We ran r²SCAN on CrSnO₂ (P6₃/mmc) (↑↑↓↓) and found that its net magnetization is 0.00 μB per atom.
We ran optB88-vdW on K₂BaIrO₄ (I4̄m2) (+2% (001) biaxial strain, out-of-plane dimension fixed) and found that its net magnetization is 0.00 μB per atom.
When GdNbO4 (I41/a) is calculated with r²SCAN, the net magnetization is 1.17 μB per atom.
We ran r²SCAN on BaEuCu₂Se₂F₂ (P4mm) (ε_biax = +1% in the (001) plane) and found that its net magnetization is 0.87 μB per atom.
When beryllium ferrite (BeFe₂O₄) (Pnma) is calculated with PBE+U, the net magnetization is 0.00 μB per atom.
When Cr₅Si (Cmmm) (external pressure of 5 GPa) is calculated with r²SCAN (remark: doubtful), the net magnetization is 0.34 μB per atom.
We ran GGA-PBEsol on RhMnNi₂Se₈ (C2/m) (external pressure of 1 GPa) (remark: not the ground state) and found that its net magnetization is 0.22 μB per atom.
When Fe2Pd2Ni5 (C2/m) (-1.5% biaxial strain in the (010) plane) is calculated with HSE06, the net magnetization is 1.26 μB per atom.
When RbCeS₂ (R3̄m) is calculated with LDA (VWN), the net magnetization is 0.25 μB per atom.
When Pt₃Mn₄ (R3) (external pressure of 10 GPa) is calculated with HSE06 (remark: not the ground state), the net magnetization is 2.51 μB per atom.
When Cm₃CdO₄ (R3̄m) is calculated with PBEsol+SOC, the net magnetization is 0.00 μB per atom.
We ran r²SCAN on CrCo₂Ge (P4/mmm) (ε_biax = +1.6% in the (110) plane) and found that its net magnetization is 1.00 μB per atom.
When wurtzite manganese monotelluride (P6₃mc) (+2% (101̄0) biaxial strain, out-of-plane dimension fixed) is calculated with LDA (remark: not the ground state), the net magnetization is 2.46 μB per atom.
When NiZrO3 (R-3) is calculated with GGA-PBEsol, the net magnetization is 0.00 μB per atom.
When Ba2MnSe4 (Fmmm) (-3% uniaxial strain along [100]) is calculated with BEEF-vdW (remark: not the ground state), the net magnetization is 0.00 μB per atom.
When FeCo4Pt8 (C2/m) (at 8 GPa) is calculated with r²SCAN, the net magnetization is 1.09 μB per atom.
When Ba3HfTiMnO9 (P3m1) is calculated with mTASK, the net magnetization is 0.20 μB per atom.
When Mn₃WO₆ (R3̄) (uniaxially strained by -0.5% along [112̄0]) is calculated with LDA (remark: not the ground state), the net magnetization is 1.50 μB per atom.
We ran r²SCAN on CmCl₃ (P6₃/m) (+2.4% [112̄0]/[11̄00] shear strain) and found that its net magnetization is 1.75 μB per atom.
When SbNiF₆ (R3̄) (external pressure of 6 GPa) is calculated with GGA-PBEsol, the net magnetization is 0.16 μB per atom.
We ran HSE06 on CrBrI₂ (Cmcm) (remark: not the ground state) and found that its net magnetization is 0.75 μB per atom.
We ran SOGGA on Na₆CuS₄ (P6₃mc) and found that its net magnetization is 0.08 μB per atom.
When Fe₂Ni₃Ge (P3̄m1) is calculated with GGA-PBEsol (remark: doubtful: the cells may differ in a second way, such as a distortion that only some of them made, so their differences needn't come from the stated change), the net magnetization is 0.98 μB per atom.
When L12 Fe₃Ga (Pm3̄m) (uniaxially strained by +1.5% along [111]) is calculated with r²SCAN, the net magnetization is 1.82 μB per atom.